With r2SCAN+U, we obtain for LuCrO2 (lutetium chromium oxide) in #13 an electron effective mass me* along the c direction of 0.21 m0, an electron effective mass me* along the b direction of 0.43 m0 and an electron effective mass m* parallel to the reciprocal axis a* of 8.2 m0.
With r2SCAN+rVV10, we obtain for In4SnTe7 (indium tin telluride) in #31 an electron effective mass me* along the b direction of 0.27 m0, an a-axis electron effective mass of 0.63 m0 and an electron effective mass me* along the c direction of 1.1 m0.
Calculations on ReO3F in P2/c with r2SCAN+rVV10 yield an effective mass mn* for electrons 3° away from the a axis of 2.4 m0, a me* (3° from c*) of 5.8 m0 and an electron effective mass me* along the b direction of 7.9 m0.
With r²SCAN, we obtain for Eu2TeF2 in #139 a me* in the ab plane of 0.45 m0 and an electron effective mass me* along the c direction of 0.77 m0.
Calculations on Li2ThS3 in C2/m with r²SCAN yield an electron effective mass along an axis tilted 3 degrees from [101] of 0.59 m0, an electron effective mass me* along the b direction of 0.75 m0 and a conduction-band effective mass along the [10−1] axis of 1.4 m0.
With r²SCAN, we obtain for K4P4O8N4H4·4H2O in #14 an effective mass of electrons at an angle of 11° to the crystallographic c axis of 0.58 m0 and a me* perpendicular to that axis of 0.56 m0.
With r²SCAN, we obtain for LiTlCaF6 (lithium thallium calcium fluoride) in #102 a me* in the ab plane of 0.89 m0 and an electron effective mass me* along the c direction of 0.90 m0.
Calculations on Ba4HfN4 (barium hafnium nitride) in #2 with r²SCAN yield a CB effective mass me* at 29° from the a* direction of 0.51 m0, an effective electron mass along a direction 16° from [010] of 0.71 m0 and an electron effective mass along an axis tilted 11 degrees from [1−11] of 4.0 m0.